First-principles data

[PBE] H in W (25 ppm vacancies, 500°C, −1 GPa) (remark: positive pressure is hydrostatic tension): migration energy Em = 0.160 eV, trap binding energy Eb = 1.30 eV
[VASP (PBEsol)] H in Cu with 100 ppm Ti at 300 °C: migration energy Em = 0.410 eV, trap binding energy Eb = 0.100 eV